MgCN2 (R-3m, #166) | the RPA on the volume (on r²SCAN's orbitals) | equilibrium volume V_0 within the random phase approximation (RPA): 10.86 Å³ per atom